Computed values

At the DFT-LDA level, a (0001)-oriented MgNi₂Cu₃ surface (#166) (6.3 Å thick) (remark: doubtful) shows a density of states within about 0.2 eV of the Fermi level of 0.603 states/eV per atom.
At the TM level, a (100)-oriented LaGa₂Al₄ surface (#65) (8.5 Å thick) shows a density of states within about 0.2 eV of the Fermi level of 0.492 states/eV per atom.